Computed values

Q: What does r2SCAN+rVV10 give for SrK8Te6 (I-42m)?
A: The average partial charge on potassium by Bader partitioning is 0.77 e, the average partial charge on strontium by Bader partitioning is 1.45 e and the average partial charge on tellurium by Bader partitioning is -1.27 e.

Q: What does r2SCAN give for TiPbO3 (Imma)?
A: The electron effective mass is 0.77 m₀.

Task: estimate the r2SCAN+rVV10 result for BaLa2Ge2S8 (Cc).
Answer: E(VB) − E(VB−1) 0.00 eV

Q: What does r2SCAN give for Ni3Mg9La (C2/m)?
A: The spectral width of the hyperbolic regime is 0.00 eV and the mean ε2 over 800–2500 nm (interband only, no Drude term) is 46.

Q: What does r2SCAN+U+rVV10 give for CrCaKBr6 (P-31c)?
A: The magnetic moment per atom is 0.33 μB per atom.

Q: What does r2SCAN give for Ba2AgB2O6 (C2/m)?
A: The E_form is -2.48 eV/atom.

Q: What does r2SCAN+rVV10 give for C6H28As4N2O20Zn4 (P-1)?
A: The number of electrons in occupied 2p states per O atom is 5.1 and the mean energy of the filled oxygen 2p states measured from the valence band edge is -2.84 eV.

Task: estimate the r2SCAN result for Al2Rb2Si3O10 (Fdd2).
Answer: E_form -3.02 eV/atom